Calculated properties

formula  case  method  remark  difference in mean electrostatic potential at the atomic sites (upper layer minus lower) [mV]
bilayer of PtSSe (Se-Pt-S from the bottom) on PtSSe (S-Pt-Se from the bottom) in AbC AcB stacking  stacking sequence read from the bottom up, capital letters denote anions  rev-vdW-DF2 with spin-orbit coupling  not checked against measurements  77.6
In<sub>2</sub>SeTe bilayer of GaSe-type layers in AbbA BccB stacking, the lower layer Te-In-In-Se and the upper Se-In-In-Te from the bottom  stacking sequence read from the bottom up, capital letters denote anions  rev-vdW-DF2 with spin-orbit coupling  not checked against measurements  18.0